GGA-PBEsol predicts that TaNbO5 [P2/m, #10] has an atomic volume of 17.4 Å3/atom. PET-OMat-S (machine-learned potential) gives Pd7PtGe4Si4 [Pm] an atomic volume of 15.9 Å3/atom.